Calculated properties

clean NiSi(010) slab (Miller indices referred to the Pnma cell with b shortest), surface Ni atom (bonded to 4 Si, and to O of the adsorbate; 0.1 Å above the adsorbate-free surface's top heavy atom) beside intact adsorbed acetic acid, coverage 0.89 per nm² by PBEsol ΔSCF on r²SCAN+rVV10 geometries (remark: its lab check passed, but had no case like this; the thin slab distorts; the surface is metastable, as it has a lower form; its calibration, in a metal, may not carry over; at best metastable, as a reacted form is lower) → core-level Ni 2p3/2 binding energy (from the Fermi level, calibrated to one measured line) 852.73 eV
clean NiAl(110) surface, surface Ni atom (bonded to 6 Al and 4 Ni, and to B of the adsorbate; 0.2 Å below the adsorbate-free surface's top heavy atom) beside intact adsorbed BH3, coverage 1.08 per nm² by RPBE ΔSCF on r²SCAN+rVV10 geometries (remark: its lab check passed, but had no case like this) → core-level Ni 2p3/2 binding energy (from the Fermi level, calibrated to one measured line) 852.77 eV, core-level Ni 2p3/2 binding-energy shift (relative to the substrate's own line) -0.10 eV